Compound; System; Functional; Remark; Emission bandwidth at 0 K for electron capture by a center of charge -1 [eV]
monoclinic hafnium oxide; Cu replacing Hf, M_tot = 2 μ_B at q = -1, M_tot = 1 μ_B at q = -2, metastable state at q = -2; DFT (r2SCAN); "the spin is unsure; such values missed their lab check"; 0.50